Calculated properties

compound; system; functional; remark; change in adsorption energy from the clean surface (positive if weaker) [eV]
CHOH adsorbed on Mo(110) precovered with 10.7 CO per nm²; 1.12 nm² cell; rev-vdW-DF2; "this method missed its lab check on clean surfaces; an adsorbed state may be short-lived"; 0.77
HI adsorbed on Ru(0001) precovered with 1,5-cyclooctadiene at 1.3 molecules per nm²; 1.59 nm² cell, cod: 1,5-cyclooctadiene; rev-vdW-DF2; "this method missed its lab check on clean surfaces; an adsorbed state may be short-lived; the clean surface's cell may differ in width"; 0.03
Ni(acac)2 adsorbed on Ni/Si-terminated NiSi(111) precovered with 2.6 H per nm²; 1.54 nm² cell, acac: acetylacetonate; optB88-vdW//rev-vdW-DF2; "the same calculation in rev-vdW-DF2 missed its lab check on clean surfaces; it binds differently on the clean surface"; 0.06
SiH₃CH₃ on CO-precovered (5.7 nm⁻²) Ni-terminated δ-Ni₂Si(100), b<a<c; 1.05 nm² cell; rev-vdW-DF2; "this method missed its lab check on clean surfaces; the layer rearranges into a higher form than its reference, and a lower one may exist; it may split as it lands"; 0.41
IrF₆ on O-precovered Ir(211) (7.3 O/nm²); 1.09 nm² cell; RPBE//rev-vdW-DF2; "the same calculation in rev-vdW-DF2 missed its lab check on clean surfaces; the layer rearranges into a higher form than its reference, and a lower one may exist; an adsorbed state may be short-lived; it binds differently on the clean surface"; 1.79
SiH₂I adsorbed on Cl-precovered (8.9 nm⁻²) Si-terminated Mo₃Si(110); 1.35 nm² cell; r2SCAN+rVV10//rev-vdW-DF2; "the same calculation in rev-vdW-DF2 missed its lab check on clean surfaces; the layer rearranges into a higher form than its reference, and a lower one may exist; an adsorbed state may be short-lived"; 1.73
Rh(acac)(CO)2 adsorbed on Rh(211) precovered with 7.9 NH per nm²; 1.78 nm² cell, acac: acetylacetonate; RPBE//rev-vdW-DF2; "the same calculation in rev-vdW-DF2 missed its lab check on clean surfaces; an adsorbed state may be short-lived; it binds differently on the clean surface"; 1.69
H₂ adsorbed on Ni-precovered (13.0 nm⁻²) Si-terminated NiSi₂(111); 1.15 nm² cell; optB88-vdW//rev-vdW-DF2; "the same calculation in rev-vdW-DF2 missed its lab check on clean surfaces; it binds differently on the clean surface"; -0.37
Al(CH3)3 adsorbed on Al-terminated γ-TiAl(110) precovered with 4.4 N(CH3)2 per nm²; 1.37 nm² cell; rev-vdW-DF2; "this method missed its lab check on clean surfaces; an adsorbed state may be short-lived; it may split as it lands; it binds differently on the clean surface"; 0.54
SiHI₂ adsorbed on Si-terminated CoSi₂(111) precovered with 1.3 iPr-amd per nm²; 1.49 nm² cell, iPr-amd: N,N'-diisopropylacetamidinate; optB88-vdW//rev-vdW-DF2; "the same calculation in rev-vdW-DF2 missed its lab check on clean surfaces; an adsorbed state may be short-lived; the clean surface's cell may differ in width"; 0.12
atomic Co adsorbed on Al/Co-terminated CoAl(110) precovered with 6.6 Cl per nm²; 0.91 nm² cell; rev-vdW-DF2; "this method missed its lab check on clean surfaces; the program warned about an electronic state"; -0.08
TiI₄ on H-covered, Si-terminated TiSi₂(111) (C54 phase, H coverage 17.6 nm⁻²); 1.36 nm² cell; r2SCAN+rVV10//rev-vdW-DF2; "the same calculation in rev-vdW-DF2 missed its lab check on clean surfaces; the surface itself rearranges; it may split as it lands; an adsorbed state may be short-lived; the layer has a lower arrangement that the search missed; the search may have missed a lower arrangement of the layer; may include a further rebuilding of the surface; it binds differently on the clean surface"; 0.80
Ru(acac)2 adsorbed on Al-terminated RuAl(100) precovered with 13.6 O per nm²; 1.61 nm² cell, acac: acetylacetonate; r2SCAN+rVV10//rev-vdW-DF2; "the same calculation in rev-vdW-DF2 missed its lab check on clean surfaces; the surface itself rearranges; the layer rearranges into a lower form than its reference; an adsorbed state may be short-lived; the layer has a lower arrangement that the search missed; the search may have missed a lower arrangement of the layer; may include a further rebuilding of the surface; the clean surface was searched harder than the layer"; 3.51
Cu(hfac)(vtms) adsorbed on Al-terminated θ-CuAl2(001) precovered with 13.7 H per nm²; 1.83 nm² cell, hfac: hexafluoroacetylacetonate, vtms: vinyltrimethylsilane, SiC5H12; optB88-vdW//rev-vdW-DF2; "the same calculation in rev-vdW-DF2 missed its lab check on clean surfaces; the surface itself rearranges; the layer rearranges into a higher form than its reference, and a lower one may exist; it may split as it lands; may include a further rebuilding of the surface; it binds differently on the clean surface"; 0.54
SiH3CH3 adsorbed on Si-terminated MnP-type RhSi(011) (axes b < a < c) precovered with 4.4 CH2CHCH2 per nm²; 1.58 nm² cell; RPBE//rev-vdW-DF2; "the same calculation in rev-vdW-DF2 missed its lab check on clean surfaces; it binds differently on the clean surface"; -0.01
Ti(N(CH3)2)2Cl2 adsorbed on Al-terminated Al3Ti(110) precovered with 5.0 C2H5 per nm²; 1.4 nm² cell; RPBE//rev-vdW-DF2; "the same calculation in rev-vdW-DF2 missed its lab check on clean surfaces; it binds differently on the clean surface"; 0.43
SiH₂I₂ adsorbed on Cl-precovered (9.2 nm⁻²) Si-terminated TaSi₂(10-12); 1.53 nm² cell; RPBE//rev-vdW-DF2; "the same calculation in rev-vdW-DF2 missed its lab check on clean surfaces; the surface itself rearranges; the layer rearranges into a lower form than its reference; it may split as it lands; an adsorbed state may be short-lived; may include a further rebuilding of the surface; the layer is metastable; it binds differently on the clean surface"; 0.12
HBr adsorbed on Al/Sc-terminated Al3Sc(111) precovered with 8.6 Br per nm²; 1.16 nm² cell; optB88-vdW//rev-vdW-DF2; "the same calculation in rev-vdW-DF2 missed its lab check on clean surfaces; an adsorbed state may be short-lived; it binds differently on the clean surface"; 0.17
WOCl₄ on the Si-terminated tetragonal WSi₂(112) surface at an initial O coverage of 12.1 atoms/nm²; 1.24 nm² cell; optB88-vdW//rev-vdW-DF2; "the same calculation in rev-vdW-DF2 missed its lab check on clean surfaces; the surface itself rearranges; it may split as it lands; an adsorbed state may be short-lived; may include a further rebuilding of the surface; the clean surface was searched harder than the layer; it binds differently on the clean surface"; 0.80
AlH(CH₃)₂ adsorbed on a NiAl(110) surface terminated by aluminum and nickel and already carrying 3.7 cyclopentadienyl ligands per square nanometer; 1.64 nm² cell; rev-vdW-DF2; "this method missed its lab check on clean surfaces; the layer rearranges into a higher form than its reference, and a lower one may exist; the clean surface's cell may differ in width"; 0.48
Co(iPr-dad)2 adsorbed on Co/Si-terminated CoSi(100) precovered with 3.8 I per nm²; 1.56 nm² cell, iPr-dad: 1,4-diisopropyl-1,4-diazabutadiene; RPBE//rev-vdW-DF2; "the same calculation in rev-vdW-DF2 missed its lab check on clean surfaces; the search may have missed a lower arrangement of the layer; it binds differently on the clean surface"; -0.08